Computed values

At the r²SCAN+rVV10 level, Mg3HgSe4 in Pmn21 shows an electron mass parallel to the a-axis of 0.20 m₀, an electron mass parallel to the c-axis of 0.21 m₀ and an electron effective mass along b of 0.25 m₀. According to r²SCAN+rVV10, RuMo2Te4 in P1, No. 1 has an effective electron mass at 13° to the [1−11] direction of 1.2 m₀, an effective electron mass at 14° to the [10−1] direction of 1.8 m₀ and an effective electron mass at 13° to the [111] direction of 3.5 m₀.